crystal & symmetry & theory & remark & m$_{e}$* [m_e] \\
\hline
lithium aluminum iodide (LiAlI$_{4}$) & #82 & LDA & - & 0.75 \\
Al3NP2 & C222 & r²SCAN+SOC & - & 0.25 \\
Hf2TiS4Se2 & Cm & HSE06+D3(BJ) & doubtful & 0.55 \\
ordered PbSnTe$_{0.5}$S$_{0.5}$Se & #6 & r²SCAN & doubtful: the gap is so narrow that the bands may be inverted & 0.30 \\
Cd$_{5}$OSe$_{4}$ & #119 & r²SCAN & - & 0.08 \\
CsGeSbBr$_{6}$ & #149 & PBEsol & - & 0.62 \\
ordered SrBr$_{1.75}$Cl$_{0.25}$ & #215 & r²SCAN & - & 0.33 \\
Mg2SnPbPAs3 & P1 & HSE06 & - & 0.09 \\
sodium hydroselenide (NaHSe) & #107 & vdW-DF2 & - & 0.29 \\
ZnCd$_{2}$CaS$_{4}$ & #160 & HISS & - & 0.22 \\
TaCsOBrCl$_{3}$ & #1 & PBEsol & doubtful & 2.11 \\
magnesium metasilicate (MgSiO$_{3}$) & #155 & LDA & - & 0.41 \\
Hg$_{2}$CdMg$_{3}$S$_{6}$ & #12 & PBEsol+D3(BJ) & doubtful & 0.26 \\
ordered InGa$_{0.5}$Al$_{0.5}$O$_{3}$ & #187 & r²SCAN+rVV10 & - & 0.26 \\
SrAlGaS2Se2 & Ama2 & MVS & - & 0.56 \\
ZnCuAgSiTe$_{3}$Se & #1 & r²SCAN & doubtful & 0.12 \\
TlRb$_{4}$F$_{5}$ & #79 & PBEsol & - & 1.05 \\
IrCuK$_{2}$H$_{6}$ & #164 & PBEsol & - & 0.71 \\
HgMg$_{6}$S$_{6}$Se & #160 & r²SCAN & - & 0.29 \\
BeRb$_{4}$As$_{2}$ & #166 & GAM & - & 0.25 \\
Ag$_{2}$CaSiSTe$_{3}$ & #8 & PBEsol & - & 0.18 \\
Zn$_{2}$Pb$_{3}$Se$_{2}$Te$_{3}$ & #160 & r²SCAN & - & 0.48 \\
PbCdSnS3 & P3m1 & MS2 & doubtful & 0.27 \\
Ca$_{4}$PBr$_{5}$ & #12 & HSE06 & - & 0.54 \\
Al2NP & Pmc21 & SCAN & - & 0.26 \\
K$_{2}$SbBr$_{5}$ & #5 & LDA & - & 0.52 \\
ScYAs$_{2}$O$_{8}$ & #119 & LDA & - & 0.53 \\
ordered MgS$_{0.8}$Te$_{0.2}$ & #160 & PBEsol & - & 0.24 \\
SnRhHfLi & #216 & HSE06 & doubtful & 2.08 \\
ordered Mg$_{0.5}$Cd$_{0.5}$Se$_{0.25}$S$_{0.75}$ & #1 & r²SCAN & - & 0.21 \\
Hf2SnSSe5 & P3m1 & GLLB-SC & - & 0.47 \\
ZnLu$_{2}$BaSe$_{5}$ & #140 & r²SCAN & doubtful & 0.39 \\